crystal; space group; case; functional; remark; result
near-interface indium vacancy at the Al2O3/In0.5Ga0.5As(001) interface with cation termination; -; 9.3 Å into the In0.5Ga0.5As from interface 2, the lower cation-terminated (001) face of In0.5Ga0.5As against Al2O3, at a site bonded to 4 As; TASK; "one site in one model; one charge is only metastable; the defect moves or rebonds away from this site; the same calculation in HSE06 missed its lab check"; "+3/+1 trap level above the In0.5Ga0.5As valence band edge -0.16 eV; +2/+1 trap level above the In0.5Ga0.5As valence band edge -0.45 eV"
ordered Hf0.5Zr0.5O2; Pc; Ta-for-Hf substitution, overall spin moment 0 μB when the defect charge is -3, 1 μB when it is -4; HISS; "the host also self-traps holes; such values missed their lab check"; photon energy of vertical emission on hole capture at charge -4, if radiative 4.90 eV
gas-phase reaction TaCl5(NH3) → TaCl5 + NH3; -; -; a collision-limit estimate on CCSD(T)//PBE0-D3(BJ); not checked against measurements; "log10 of an upper bound on the high-pressure rate constant in s⁻¹ at 200 °C 4.5; log10 of an upper bound on the high-pressure rate constant in s⁻¹ at 300 °C 6.7; log10 of an upper bound on the high-pressure rate constant in s⁻¹ at 400 °C 8.3"
amorphous In-Ga-Zn oxide (In:Ga:Zn = 2:1:3); -; "O atom (bonded to 1 In, 1 Ga and 2 Zn; 2.52 Å from the defect) at interstitial H (charge -1; as a hydroxyl; nearest metals In at 2.3 Å, In at 2.5 Å, Zn at 2.5 Å, Zn at 2.6 Å and Zn at 2.7 Å)"; HSE06 on r2SCAN geometries; "such values missed their lab check; a learned potential made the glass; metals trap two of the electrons, and in HSE06 such forms are almost never as stable as charge +1"; electric quadrupole coupling constant C_Q of the O-17 nucleus 2.40 MHz
free-standing 6-cation-layer (0001) slab of hexagonal P-3m1 La2O3; -; indexed on a 3.9 × 3.9 × 6.1 Å cell, 2×2 cell, bare, doped with 2 N for O and 1 O vacancy per 53 Å² cell, dopants in the outermost cation layer; r2SCAN+rVV10; not checked against measurements; "mean change on doping in the bond vectors of cation layer 1, counted from the face near the dopants 0.58 Å; mean change on doping in the bond vectors of cation layer 2, counted from the face near the dopants 0.13 Å; mean change on doping in the bond vectors of cation layer 3, counted from the face near the dopants 0.02 Å; mean change on doping in the bond vectors of cation layer 4, counted from the face near the dopants 0.01 Å; mean change on doping in the bond vectors of cation layer 5, counted from the face near the dopants 0.01 Å; mean change on doping in the bond vectors of cation layer 6, counted from the face near the dopants 0.01 Å"
Br/Si(100)-(2×1) (two Br per dimer, one on each atom); -; one impact of a neutral 25 eV Cl atom, straight down the normal, aimed 0.93 Å off the Br atom sitting 2.1 Å above the top and 0.70 Å off the Si atom at the top, slab at 0 K, depth measured downward from the host's highest atom, negative above; r2SCAN molecular dynamics; one trajectory, not a mean; "r(projectile–nearest atom) at t = 30.4 fs 1.79 Å; r(projectile–nearest atom) at t = 37.9 fs 2.54 Å; r(projectile–nearest atom) at t = 76.6 fs 2.03 Å; r(projectile–nearest atom) at t = 209.7 fs 2.73 Å; r(projectile–nearest atom) at t = 321 fs 2.17 Å; r(projectile–nearest atom) at t = 429 fs 1.96 Å"
C on Si's site near the interface of SiO2 on the polar faces of 4H-SiC; -; 2.3 Å into the amorphous SiO2 from interface 2, the C face, (000-1), of 4H-SiC against SiO2, at a site bonded to 4 O, Fermi level at the VBM of 4H-SiC, against graphite and Si; HISS; "one site in one model; not checked against measurements"; E_f (q = +1) 7.60 eV
amorphous Ga-Zn mixed oxide with a molar Ga-to-Zn ratio of 5:1; -; O atom (neighbours Ga at 1.82 Å (which has 4 O), Ga at 1.90 Å (4 O), Zn at 2.03 Å (4 O)), non-defective cell, melt-quench realization 4, spectrum broadened by 1 eV, photon energies calibrated using the experimental ZnO peak; LAK with a full core hole on r2SCAN geometries; "such values missed their lab check; a learned potential made the glass"; "X-ray absorption onset E_onset at the O K edge (0.25 Mb criterion) 532.58 eV; E_centroid (O K-edge XAS, 528–548 eV) 538.69 eV; 1st peak energy in O K-XANES (of 4 peaks) 534.2 eV; energy of the 2nd of 4 maxima in the oxygen K-edge X-ray absorption spectrum 535.8 eV; energy position of peak 3 of 4 in the O K-edge absorption spectrum 539.2 eV; O K-edge XANES peak energy (peak 4 of 4) 546.9 eV"
dissociation of adsorbed CH3C(CH2)(CH3)N into adsorbed CH3C(CH2)CH3 and adsorbed N on the Si-terminated (110) surface of Mo3Si precovered with 14.8 N per nm²; -; simulation cell of 1.35 nm² in the surface plane; optB88-vdW//rev-vdW-DF2; "the same calculation in rev-vdW-DF2 missed its lab check on clean surfaces' barriers; the surface itself rearranges; the layer rearranges into a lower form than its reference; the layer has a lower arrangement that the search missed; counts from the reactant's rearranged layer; the top may be too high, as its layer is in a higher form than the reactant's; may include a further rebuilding of the surface; no saddle, and the path may rise further"; "proposed-path barrier height above the adsorbed initial state 1.70 eV; E_max(proposed path) − E(separately adsorbed products) 0.17 eV"
Ta; Im-3m; Sb on Ta's site at the 1/2⟨111⟩ 71° mixed dislocation, Burgers vector 1/2⟨111⟩, line along ⟨111⟩, glide plane (110), one defect per 8.5 Å of line; RPBE on PBEsol geometries; the same calculation in r2SCAN missed its lab check; E_b to the dislocation, positive if attractive 0.30 eV
4H-SiC; P63mc; Mg on Si's site next to P on C's site, 4H polytype, charge +2, C3v symmetry, atom: the defect's Mg, with 4 C and 1 P as neighbours; HSE06 at r2SCAN's lattice; the ground state's spin is unsure; ω_E (stiffest axis, all other atoms clamped) 375 cm⁻¹
AlN; -; H at an interstitial site paired with a B-for-Al substitution, net charge 0, electron spin 1/2, roughly Cs local symmetry; DD-PBE0 on HSE06 geometries; this charge is never the stable one; "combined contribution of all aluminum atoms to the net spin magnetisation 0.23 electrons; combined contribution of all boron atoms to the net spin magnetisation 0.49 electrons; combined contribution of all hydrogen atoms to the net spin magnetisation 0.03 electrons; combined contribution of all nitrogen atoms to the net spin magnetisation 0.25 electrons"
dissociation of adsorbed H2O2 into 2 adsorbed OH on Rh(111) at an O precoverage of 11.9 nm⁻²; -; simulation cell of 1.01 nm² in the surface plane; harmonic transition-state theory on rev-vdW-DF2; this method missed its lab check on clean surfaces' barriers; "log10 k_fwd (s⁻¹) at 200 °C 9.0; log10 k_fwd (s⁻¹) at 300 °C 9.7; log10 k_fwd (s⁻¹) at 400 °C 10.2; log10 of the reverse rate constant in s⁻¹ at 300 °C, per site at unit coverages 0.5"
amorphous In-Ga mixed oxide with a molar In-to-Ga ratio of 1:1; -; "O atom (bonded to 3 Ga; 2.87 Å from the defect) at interstitial H (charge -1; as a hydroxyl; nearest metals Ga at 2.5 Å, In at 2.5 Å, In at 2.7 Å, In at 2.7 Å and In at 2.8 Å)"; HSE06 on r2SCAN geometries; "such values missed their lab check; a learned potential made the glass; it may ionize in a larger cell; metals trap two of the electrons, and in HSE06 such forms are almost never as stable as charge +1; includes a lasting rearrangement of the glass"; electric quadrupole coupling constant C_Q of the O-17 nucleus 5.47 MHz
orthorhombic HfO2; Pca21; Ta-for-Hf substitution paired with a Sc-for-Hf substitution, charge -1, spin 1/2, about C1 symmetry, nucleus: Hf with 7 O at 2.04 to 2.25 Å, 3.51 Å from the atom with the most spin; r2SCAN on HSE06 geometries; the electron may be partly the host's own; net spin within the atom's Voronoi cell 0.005 electrons
bimolecular oxidative-addition reaction between PtCl2(CO)2(g) and HI(g) producing PtHCl2I(CO)2(g); -; -; PW6B95-D3(BJ)//ωB97X-D3(BJ); the same calculation in ωB97M-V missed its lab check on transition metals' reaction enthalpies; heat of reaction ΔH at 298 K 68.7 kJ mol⁻¹